Simulation summary

Within GGA-PBEsol, HfZrHgIn in #139 (at 15 GPa) is found to have a density of states within about 0.2 eV of the Fermi level of 0.680 states/eV per atom.

In₂SnSb in #160 was studied in GGA-PBEsol, where its density of states within about 0.2 eV of the Fermi level equals 0.457 states/eV per atom, its mean Fermi velocity equals 8.008 10⁵ m/s, its shear modulus (Hill average) equals 10.34 GPa, its Young's modulus (Hill average) equals 28.88 GPa, its elastic constant C11 equals 53.16 GPa and its elastic constant C12 equals 38.19 GPa.

Within HSE, rock-salt InP in Fm-3m (+1% biaxial strain in the (110) plane, other dimensions held) is found to have a density of states within about 0.2 eV of the Fermi level of 0.454 states/eV per atom, a mean Fermi velocity of 7.614 10⁵ m/s, an energy relative to the unstrained cell of 2.372 meV/atom and a mean in-plane stress, positive in tension of 1.866 GPa.

Within GGA-PBEsol, MgScTi in I4mm is found to have a density of states within about 0.2 eV of the Fermi level of 0.777 states/eV per atom, a mean Fermi velocity of 2.484 10⁵ m/s, a shear modulus (Hill average) of 38.61 GPa, a Young's modulus (Hill average) of 96.18 GPa, an elastic constant C11 of 123.4 GPa and an elastic constant C12 of 19.57 GPa.